Calculated properties

HSE06+D3 gives rhombohedral boron monoselenide (space group R-3m) (at a pressure of 2 GPa) a relative volume change of -6.149 %.
r2SCAN gives GaCoF6 (space group R-3) (at 7.5 GPa) a relative volume change of -11.22 %.